Simulation summary

Within r2SCAN, a N interstitial in sapphire (aluminum(III) oxide) (charge +3) (remark: metastable, as the same atoms form a lower defect) is found to have an average Bader charge of 2 Al atoms 2.5 Å from the defect center of 2.50 e, a Bader charge on a single O atom at 2.8 Å from the defect centre of -1.66 e, an average Bader charge of 2 Al atoms 2.9 Å from the defect center of 2.51 e, an average Bader charge of 2 O atoms 3.0 Å from the defect center of -1.67 e and a Bader charge on a single O atom at 3.8 Å from the defect centre of -1.67 e.
Within r²SCAN on r²SCAN+rVV10 geometries, a surface Al atom (bonded to 6 Ru and 3 Al, and to Cl of the adsorbate; level with the adsorbate-free surface's top heavy atom) beside reacted SiHCl3 (split into Cl2Si (on Ru), H (on Ru) and Cl (on Al and Ru)) on bare RuAl(110) (coverage 1.00 per nm²) (remark: other products may be lower) is found to have a ground-state Bader charge of Al of 1.87 e and a Bader charge on core-ionised Al, counting the hole's positive charge of 0.54 e.